DFT results

Calculations on the (110) surface of HfTiCu (space group P4/mmm) (8.6 Å film) with HISS yield a vacuum work function of 4.11 eV.
Calculations on Au_{Cu} in CuPbF6 (space group P-1) (1 in 4) with hybrid DFT (HSE06) (remark: doubtful) yield a calculated largest spacing between adjacent energy levels near the Fermi level of 2.142 eV, a calculated HOMO-LUMO gap of 2.142 eV and a maximum local spin moment of 0.842 Bohr magnetons.
With r2SCAN+SOC, we obtain for Ga5AlN3As3 (space group P31m) (remark: doubtful: it includes the strain energy of another functional's geometry) a formation energy from the elements of -0.26 eV/atom.
With DFT (PBEsol), we obtain for Cr3Si4 (space group I4/mmm) a formation energy from the elements of -0.41 eV/atom.